DFT results

LuSc₂InN₄ in I4/mmm, no. 139; vdW-DF; calculated E_gap: 0.66 eV
InAl₂Te₃ in C2/m, no. 12; HSE06+D3(BJ); calculated E_gap: 1.58 eV
Pb₄S₂SeTe in P4mm, no. 99; DD-RSH-CAM; calculated E_gap: 0.61 eV
Na₃LaO₃ in Pm-3m, no. 221; HSE; calculated E_gap: 2.33 eV
AlPt2Ga in I4/mmm; mBEEF; calculated E_gap: 0.00 eV
TiAgF₆ in P-1, no. 2, biaxially strained by +0.5% in the (001) plane; r²SCAN; calculated E_gap: 0.68 eV
ordered Si₂.₅Ge₁.₅C in R3m, no. 160, external pressure of 2 GPa; HSE12s; calculated E_gap: 0.00 eV
ordered Sc₀.₅Al₀.₅N in R-3m, no. 166, -1.6% axial strain in the [11-20] direction; LDA; calculated E_gap: 0.61 eV